Computed values

compound; symmetry; method; volume [Å^3/atom]
AgPbSi; P63/mmc; r2SCAN meta-GGA; 21.8